According to r2SCAN meta-GGA, YMg2Cu3 (P63/mmc) has a density of states at the Fermi level of 0.50 per eV per atom.
According to r2SCAN meta-GGA, Ta2V3Ir (P63/mmc) has a density of states at the Fermi level of 0.82 per eV per atom.
At the r2SCAN meta-GGA level, ScMg2Co (P4mm) shows a density of states at the Fermi level of 0.42 per eV per atom.
According to r2SCAN+rVV10, Eu3In2P4 (Pnnm) has a density of states at the Fermi level of 0.14 per eV per atom.
According to r2SCAN meta-GGA, Ca4SiSb (P4/mmm) has a density of states at the Fermi level of 0.44 per eV per atom.
At the r2SCAN meta-GGA level, Ti4TaIr (C2/m) shows a density of states at the Fermi level of 1.08 per eV per atom.
According to r2SCAN meta-GGA, Sr2CaGe2 (P4/mbm) has a density of states at the Fermi level of 0.64 per eV per atom.
At the r2SCAN meta-GGA level, La2RuRh3As4 (P-4m2) shows a density of states at the Fermi level of 0.42 per eV per atom.
According to r2SCAN meta-GGA, CaLaRh2Al4 (Amm2) has a density of states at the Fermi level of 0.40 per eV per atom.
At the r2SCAN meta-GGA level, CaPdCu4 (F-43m) shows a density of states at the Fermi level of 0.26 per eV per atom.
According to r2SCAN meta-GGA, PdCuAuGa (Pmmm) has a density of states at the Fermi level of 0.43 per eV per atom.
According to r2SCAN meta-GGA, Ni9Ge2Sb (P4/mmm) has a density of states at the Fermi level of 0.32 per eV per atom.
At the r2SCAN meta-GGA level, MgTiCu4 (P4/mmm) shows a density of states at the Fermi level of 0.44 per eV per atom.
According to r2SCAN+U, CuMnAsO6 (P-31c) has a density of states at the Fermi level of 0.24 per eV per atom.
According to r2SCAN meta-GGA, Ba3AuSi2 (P21/c) has a density of states at the Fermi level of 0.49 per eV per atom.
At the r2SCAN meta-GGA level, Mo2C (R-3m) shows a density of states at the Fermi level of 0.49 per eV per atom.
At the r2SCAN meta-GGA level, P (Imma) shows a density of states at the Fermi level of 0.071 per eV per atom.
At the r2SCAN meta-GGA level, Rh2Zn (Cm) shows a density of states at the Fermi level of 0.86 per eV per atom.
At the r2SCAN meta-GGA level, NbNiPt6 (Fmmm) shows a density of states at the Fermi level of 0.72 per eV per atom.
According to r2SCAN+rVV10, Ba2Sc2Ge2O (I4/mmm) has a density of states at the Fermi level of 0.011 per eV per atom.
At the r2SCAN meta-GGA level, Ti4Ta4W3 (C2/m) shows a density of states at the Fermi level of 0.89 per eV per atom.
At the r2SCAN+rVV10 level, Nb3Te4 (P63/m) shows a density of states at the Fermi level of 0.48 per eV per atom.
According to r2SCAN meta-GGA, Sr4CuAu3 (Pmm2) has a density of states at the Fermi level of 0.59 per eV per atom.
At the r2SCAN meta-GGA level, La2Pd3PtZn4 (P-4m2) shows a density of states at the Fermi level of 0.48 per eV per atom.
At the r2SCAN meta-GGA level, Ca4Pd3Ag (Pmm2) shows a density of states at the Fermi level of 0.34 per eV per atom.
According to r2SCAN meta-GGA, Mn2C (Pnnm) has a density of states at the Fermi level of 0.45 per eV per atom.
At the r2SCAN meta-GGA level, Mg3Zn2Ga2 (Immm) shows a density of states at the Fermi level of 0.27 per eV per atom.
According to r2SCAN+rVV10, BaAg8Se6 (R-3) has a density of states at the Fermi level of 0.72 per eV per atom.
At the r2SCAN meta-GGA level, WAl14 (P42/mnm) shows a density of states at the Fermi level of 0.42 per eV per atom.
According to r2SCAN meta-GGA, Y8RuPd2 (C2/m) has a density of states at the Fermi level of 0.95 per eV per atom.
At the r2SCAN+rVV10 level, K3LiU2Se6 (C2/m) shows a density of states at the Fermi level of 0.20 per eV per atom.
At the r2SCAN meta-GGA level, Ni5InAl4 (P4/mmm) shows a density of states at the Fermi level of 0.42 per eV per atom.